DFT results

compound  space group  system  functional  remark  result
CdAl<sub>2</sub>GeSbAs<sub>3</sub>  No. 8  -  r²SCAN  -  volume 25.5 Å³/atom
W<sub>2</sub>RuN  No. 187  -  HSE06  -  calculated band gap 0.00 eV
SbNbO<sub>4</sub>  No. 36  (001) plane strained biaxially by +1.6%  HSE06  without LO-TO splitting  top optical phonon 898 cm-1
Pd<sub>5</sub>GeP  No. 123  -  optB88-vdW  -  volume 15.3 Å³/atom